Crystal & Space group & Case & Theory & Lattice constant a [Å] & c-axis lattice parameter [Å] & ρ_calc [g/cm^3] & Mean nearest-neighbour distance [Å] & Shortest Sn–neighbor distance in the first coordination shell [Å] & Maximum distance from Sn to its first-shell neighbors [Å] \\
\hline
Ge3Sn4C3 & R3m & P = 2.5 GPa & r²SCAN & 3.291 & 59.58 & 6.495 & 2.185 & 2.169 & 3.291 \\